Calculated properties

Calculations on tantalum vanadium niobium oxide (TaVNb2O10) [Pm] with GGA-PBE yield an electron effective mass of 1.69 mₑ. With GGA-PBEsol, we obtain for gallium scandium aluminum nitride (Ga3Sc2AlN6) [P31m] an electron effective mass of 0.23 mₑ.